HSE06 run on aluminum nitride, Zr–Hf defect pair (Zr_{Al}–Hf_{Al}), charge 0, spin 1, about Cs symmetry, nucleus: Al with 4 N at 1.86 to 1.90 Å, 3.2 Å from the atom with the most spin, mean of 2 alike (remark: the ground state is unsure; the isotropic part lacks core polarization) finished: isotropic ²⁷Al hyperfine coupling a = 2.89 MHz, axial ²⁷Al hyperfine coupling b (A∥ = a + 2b) = 0.41 MHz